Computed values

With GGA-PBEsol, we obtain for a (100)-oriented CCsNS surface (space group #62) (slab thickness = 11.9 Å) an E_vac − E_VBM of 5.59 eV.
Measurements on Bi2Te3 (R-3m) find an ionisation energy of 5.3 eV (photoemission threshold). With DFT-LDA, we obtain for a freestanding sheet of Bi2Te3 (space group #166) (layer count 2) an E_vac − E_VBM of 5.19 eV.
Calculations on a (11-20)-oriented AlGaInP3 surface (space group #156) (slab thickness = 7.9 Å) with r2SCAN+D3(BJ)-ATM yield an E_vac − E_VBM of 5.68 eV.
Experimentally, InP (F-43m) has an ionisation energy of 5.7 eV (sum of gap and electron affinity). With revPBE, we obtain for a (10-10)-oriented wurtzite InP surface (slab thickness = 14.6 Å) an E_vac − E_VBM of 5.08 eV.
With PBE0@PBE, we obtain for a (11-20)-oriented ordered Mg0.5Zn0.5O surface (space group #160) (slab thickness = 6.5 Å) an E_vac − E_VBM of 7.48 eV.
Calculations on the (001) surface of Ge (space group P43212) (10.7 Å film, hydrogen-capped) with GGA-PBE yield an E_vac − E_VBM of 5.09 eV.
With DFT-LDA, we obtain for a (11-20)-oriented ordered ZnS0.6Se0.4 surface (space group #160) (slab thickness = 7.6 Å) an E_vac − E_VBM of 6.08 eV.
Experimentally, SiO2 (amorphous) has an ionisation energy of 9.4 eV. With PBE+D3(BJ), we obtain for the (110) surface of SiO2 (space group I-4) (12.5 Å film) an E_vac − E_VBM of 8.13 eV.